formula & system & functional & remark & critical recoil energy for the Mo to be ejected as MoF$_2$ [eV] \\
\hline
monolayer of MoS2, then modified (S replaced by F: 2.9 per nm²) & recoil ejection of MoF from the surface, kick along the outward normal to the group MoF as a whole with ligands that it shared with its neighbours, which has 3 Mo-S, 2 Mo-F and 1 F-Mo bonds to the surface and whose Mo lies 1.51 Å below the highest atom, 1.40 nm² cell at 0 K & r2SCAN molecular dynamics & not checked against measurements; it probably has to squeeze past another atom; the threshold for a recoil of one of its atoms alone could be quite different & 11.0 \\